Calculated properties

DFT-r2SCAN predicts that sodium bismuth cadmium oxide (NaBiCdO4) (space group Imma, no. 74) has a 2p orbital population per O atom (occupied states) of 5.1 and an occupied O 2p band center relative to the valence band maximum of -2.06 eV. r2SCAN+rVV10 predicts that AgO8S2Se (space group C2/m, no. 12) has a 2p orbital population per O atom (occupied states) of 4.8 and an occupied O 2p band center relative to the valence band maximum of -4.05 eV. DFT-r2SCAN predicts that RhPt4Cu3 intermetallic (space group I4/mmm, no. 139) has a 4d orbital population per Rh atom (occupied states) of 8.3, a barycentre of the filled part of the Rh 4d band referenced to the Fermi energy of -2.71 eV, a 5d orbital population per Pt atom (occupied states) of 9.0, a barycentre of the filled part of the Pt 5d band referenced to the Fermi energy of -3.38 eV, a 3d orbital population per Cu atom (occupied states) of 9.7 and a barycentre of the filled part of the Cu 3d band referenced to the Fermi energy of -2.37 eV. DFT-r2SCAN predicts that Y6InAl (space group P4/mmm) has a 3p orbital population per Al atom (occupied states) of 2.5 and a barycentre of the filled part of the Al 3p band referenced to the Fermi energy of -1.60 eV. r2SCAN+U predicts that indium neptunium chloride (In2NpCl6) (space group P42/mnm, no. 136) has a 5s orbital population per In atom (occupied states) of 1.9, an occupied In 5s band center relative to the valence band maximum of -2.13 eV, a 5p orbital population per In atom (occupied states) of 0.7, a 6d orbital population per Np atom (occupied states) of 2.1, a 5f orbital population per Np atom (occupied states) of 3.8 and an occupied Np 5f band center relative to the valence band maximum of -1.95 eV. DFT-r2SCAN gives NbO8P2Sn (space group C2/m, no. 12) a 5s orbital population per Sn atom (occupied states) of 1.9, an occupied Sn 5s band center relative to the valence band maximum of -5.42 eV, a 5p orbital population per Sn atom (occupied states) of 0.8, an occupied Sn 5p band center relative to the valence band maximum of -6.20 eV, a 4d orbital population per Nb atom (occupied states) of 2.8 and an occupied Nb 4d band center relative to the valence band maximum of -5.14 eV. DFT-r2SCAN predicts that NaAlGe (space group P4/nmm) has a 3p orbital population per Al atom (occupied states) of 1.9, a barycentre of the filled part of the Al 3p band referenced to the Fermi energy of -4.93 eV, a 4s orbital population per Ge atom (occupied states) of 1.4, a barycentre of the filled part of the Ge 4s band referenced to the Fermi energy of -8.18 eV, a 4p orbital population per Ge atom (occupied states) of 3.4 and a barycentre of the filled part of the Ge 4p band referenced to the Fermi energy of -2.65 eV. DFT-r2SCAN predicts that Zn2Ga8Sn intermetallic (space group Cmmm, no. 65) has a 3d orbital population per Zn atom (occupied states) of 9.9, a barycentre of the filled part of the Zn 3d band referenced to the Fermi energy of -7.75 eV, a 4s orbital population per Ga atom (occupied states) of 1.2, a barycentre of the filled part of the Ga 4s band referenced to the Fermi energy of -6.11 eV, a 4p orbital population per Ga atom (occupied states) of 2.1 and a barycentre of the filled part of the Ga 4p band referenced to the Fermi energy of -3.75 eV.